DFT results

Calculations on Ag2HgSnTe3S (Cm) with HSE06 with spin-orbit coupling yield an excess of the least direct gap over the band gap with spin-orbit coupling in HSE06 of 0.02 eV.